Computed values

Task: estimate the the study of a defect in HSE06 (with r2SCAN's lattice and size correction) result for the point defect Mo_V in yttrium vanadate [I4_1/amd].
Answer: HSE06 depth of the defect's deepest level from the nearer band edge 0.65 eV and EC − ED of the dopant (HSE06) 0.65 eV

Task: estimate the a hydrogen-like model (on r2SCAN+rVV10's band mass) result for the point defect Br_S in LuAcS3 [Pnma] (remark: a hydrogen-like estimate).
Answer: HSE06 depth of the defect's deepest level from the nearer band edge 0.02 eV and bromine donor binding energy below the conduction band edge with the HSE06 hybrid functional 0.02 eV